ScCrBr6 [P-31c] was studied in Boltzmann equation in r2SCAN+U+rVV10 (remark: without scattering by spins), where its lowest directional κ$_{L}$ at 300 K (r2SCAN+U, phonon BTE) equals 0.63 W m⁻¹ K⁻¹, its κ$_{L}$,max/κ$_{L}$,min (300 K, r2SCAN+U+vdW) equals 4.54 and its r2SCAN+U BTE lattice thermal conductivity κ$_{lat}$ at 300 K, averaged over x, y and z equals 2.11 W m⁻¹ K⁻¹.

BaCoO$_{2}$ [P3$_{1}$21, No. 152] was studied in Boltzmann equation in r2SCAN+U+rVV10 (remark: without scattering by spins), where its lowest directional κ$_{L}$ at 300 K (r2SCAN+U, phonon BTE) equals 2.57 W m⁻¹ K⁻¹, its ratio of κ$_{ph}$ along the most conductive direction to that along the least conductive (300 K, Boltzmann equation, r²SCAN+U) equals 1.13 and its average lattice thermal conductivity at 300 K (dispersion-corrected r2SCAN+U) equals 2.7 W m⁻¹ K⁻¹.

triclinic NiV$_{2}$O$_{6}$ was studied in Boltzmann equation in r2SCAN+U+rVV10 (remark: without scattering by spins), where its lowest directional κ$_{L}$ at 300 K (r2SCAN+U, phonon BTE) equals 5.56 W m⁻¹ K⁻¹, its ratio of κ$_{ph}$ along the most conductive direction to that along the least conductive (300 K, Boltzmann equation, r²SCAN+U) equals 1.42 and its average lattice thermal conductivity at 300 K (dispersion-corrected r2SCAN+U) equals 6.8 W m⁻¹ K⁻¹.

ZrVCl$_{6}$ [P-31c, No. 163] was studied in Boltzmann equation in r2SCAN+U+rVV10 (remark: without scattering by spins), where its lowest directional κ$_{L}$ at 300 K (r2SCAN+U, phonon BTE) equals 0.69 W m⁻¹ K⁻¹, its κ$_{L}$,max/κ$_{L}$,min (300 K, r2SCAN+U+vdW) equals 4.22 and its r2SCAN+U BTE lattice thermal conductivity κ$_{lat}$ at 300 K, averaged over x, y and z equals 2.16 W m⁻¹ K⁻¹.

Ca2VCl6 [C2/m] was studied in Boltzmann equation in r2SCAN+U+rVV10 (remark: without scattering by spins), where its lowest directional κ$_{L}$ at 300 K (r2SCAN+U, phonon BTE) equals 0.68 W m⁻¹ K⁻¹ and its r2SCAN+U BTE lattice thermal conductivity κ$_{lat}$ at 300 K, averaged over x, y and z equals 3.48 W m⁻¹ K⁻¹.

Within Boltzmann equation in r2SCAN+U+rVV10, VB$_{2}$O$_{4}$ [C2/c, No. 15] (remark: without scattering by spins) is found to have a lowest directional κ$_{L}$ at 300 K (r2SCAN+U, phonon BTE) of 38.59 W m⁻¹ K⁻¹, a ratio of κ$_{ph}$ along the most conductive direction to that along the least conductive (300 K, Boltzmann equation, r²SCAN+U) of 1.42, a r2SCAN+U BTE lattice thermal conductivity κ$_{lat}$ at 300 K, averaged over x, y and z of 45.70 W m⁻¹ K⁻¹ and a r²SCAN+rVV10+U κ$_{l}$,avg at T = 300 K and grain size d = 50 nm of 18.10 W m⁻¹ K⁻¹.

Cu$_{3}$MgV$_{4}$O$_{14}$ [P1, No. 1] was studied in Boltzmann equation in r2SCAN+U (remark: without scattering by spins), where its lowest directional κ$_{L}$ at 300 K (r2SCAN+U, phonon BTE) equals 1.00 W m⁻¹ K⁻¹ and its average lattice thermal conductivity at 300 K for a grain size of 50 nm (r2SCAN+U) equals 1.3 W m⁻¹ K⁻¹.

Ge$_{2}$Te$_{3}$ [P-31m, No. 162] was studied in Boltzmann equation in r2SCAN+U+rVV10 (remark: without scattering by electrons), where its lowest directional κ$_{L}$ at 300 K (r2SCAN+U, phonon BTE) equals 0.95 W m⁻¹ K⁻¹, its ratio of κ$_{ph}$ along the most conductive direction to that along the least conductive (300 K, Boltzmann equation, r²SCAN+U) equals 2.52 and its average lattice thermal conductivity at 300 K (dispersion-corrected r2SCAN+U) equals 1.9 W m⁻¹ K⁻¹.